Simulation summary

Task: estimate the DFT (PBE) result for L12 PtNi3 in Pm-3m, cubic.
Answer: unit-cell edge length a 3.655 Å, crystal density 12.62 g cm⁻³, mean distance to the closest neighbouring atom 2.584 Å, minimum first-shell distance around Ni 2.584 Å and longest Ni–X distance (X = first-shell neighbor) 2.584 Å
In experiments on PtNi3 (Pm-3m), a = 3.65 Å (L1_2).

Q: What does DFT (PBEsol) give for orthorhombic PtNiSi2 in Pmn21, orthorhombic (+1.5% [010] uniaxial strain)?
A: The longest Ni–X distance (X = first-shell neighbor) is 2.827 Å and the ⟨ε⊥⟩ is -0.499 %.